Calculated properties

When BaYZnAg3 (Cc, monoclinic) is calculated with PET-OMat-S (machine-learned potential) (remark: doubtful: the cell and its end members may not have kept one structure), the energy of mixing from BaYZn4 and BaYAg4 in the Immm structure is -3.009 meV/atom.